Computed values

At the DFT (PBEsol) level, the (10-10) surface plane of Ag3Te (P63/mmc) (slab thickness = 10.7 Å) shows a DOS near E_F (about ±0.2 eV) of 0.143 states/eV per atom.
According to HSE06 hybrid DFT, Fe5Ga2Al (I4/mmm) (remark: doubtful: it includes the strain energy of another functional's geometry) has a heat of formation of 0.04 eV per atom.
At the r2SCAN meta-GGA level, Sc4CuAu3Ga4 (Pm) shows a DOS near E_F (about ±0.4 eV) of 0.463 states/eV per atom and a mixing enthalpy with respect to Pnma ScCuGa and Pnma ScAuGa of 5.067 meV atom⁻¹.
At the HISS level, the (101) surface plane of MgB2S4 (I4/m) (slab thickness = 12.3 Å) shows a calculated band gap of 3.86 eV.